Compound & Symmetry & System & Theory & Remark & ²⁵Mg isotropic hyperfine coupling constant [MHz] & b(²⁵Mg) = (A∥ − a)/2 [MHz] \\
\hline
MgO & Fm-3m & Li on Mg's site next to interstitial H, charge -1, spin 1/2, about C3v symmetry, nucleus: Mg with 1 H at 1.97 Å and 6 O at 2.10 to 2.14 Å, 1.97 Å from the atom with the most spin, mean of 3 alike & PBEsol on HSE06 geometries & this charge is never the stable one; the isotropic part lacks core polarization & 0.97 & -0.55 \\